First-principles data

compound & symmetry & case & theory & result \\
\hline
MgAgCaSr & No. 2 & - & DFT (PBEsol) & electronic DOS in a window of about ±0.4 eV centered on the Fermi energy 0.744 states/eV per atom; energy relative to the ordered Pm structure -19.51 meV/atom \\
Al₅NiCoTi₄ & No. 6 & (010) plane strained biaxially by -2% & BLYP & electronic DOS in a window of about ±0.4 eV centered on the Fermi energy 0.618 states/eV per atom \\
MoCr2AlC2 & P63/mmc & - & DFT (r2SCAN) & electronic DOS in a window of about ±0.4 eV centered on the Fermi energy 0.497 states/eV per atom; spin polarization near EF 16.42 %; VRH shear modulus G 112.3 GPa; Young's modulus E in the Hill approximation 274.0 GPa; elastic tensor component C11 325.9 GPa; elastic tensor component C12 100.2 GPa \\
Ag₄Pd₄La₃ & No. 71 & - & DFT (r2SCAN) & electronic DOS in a window of about ±0.4 eV centered on the Fermi energy 0.468 states/eV per atom; VRH shear modulus G 19.01 GPa; Young's modulus E in the Hill approximation 53.17 GPa; ν (Hill average) 0.399; polycrystalline longitudinal sound velocity 3.593 km s⁻¹; polycrystalline transverse sound velocity 1.474 km s⁻¹ \\
Zn₂Au₃Cu₃Ba₈ & No. 42 & Fmm2 atomic arrangement with 25% mixed pairs & DFT (r2SCAN) & electronic DOS in a window of about ±0.4 eV centered on the Fermi energy 0.743 states/eV per atom; energy measured from that of the Fmm2 ordering with an unlike-pair fraction of 100% -1.153 meV/atom \\
CdCu₂GeS₄ & No. 40 & - & optB88-vdW & electronic DOS in a window of about ±0.4 eV centered on the Fermi energy 0.388 states/eV per atom \\
SnAu₂Y & No. 225 & - & DFT (PBEsol) & electronic DOS in a window of about ±0.4 eV centered on the Fermi energy 0.344 states/eV per atom \\
VHfSe₃Te & No. 6 & NM calculation & r²SCAN+D3(BJ) & electronic DOS in a window of about ±0.4 eV centered on the Fermi energy 0.657 states/eV per atom \\
NbRh & Pmma & - & hybrid DFT (HSE06) & electronic DOS in a window of about ±0.4 eV centered on the Fermi energy 0.706 states/eV per atom \\
Cu3TeF8 & C222 & - & r²SCAN-L & electronic DOS in a window of about ±0.4 eV centered on the Fermi energy 0.413 states/eV per atom; spin polarization near EF -82.41 %; largest local magnetic moment (spin contribution) 0.317 μ_B \\
WMoTiO₉ & No. 99 & - & hybrid DFT (HSE06) & electronic DOS in a window of about ±0.4 eV centered on the Fermi energy 0.147 states/eV per atom; spin polarization near EF -90.62 %; largest local magnetic moment (spin contribution) 0.672 μ_B \\
Na3Tl3Ga2N6 & P-6 & - & DFT (PBEsol) & electronic DOS in a window of about ±0.4 eV centered on the Fermi energy 0.555 states/eV per atom \\